Calculated properties

When a neutral selenium self-interstitial in Cd2Zn4S5Se (Cm, no. 8) (36-atom cell) is calculated with PBEsol, the computed widest gap near the Fermi level is 0.701 eV and the computed gap between filled and empty levels is 0.701 eV.
We ran PBEsol on the Ti5NbZn6(001) surface (Immm, no. 71) (11.9 Å film) and found that its work function is 4.06 eV.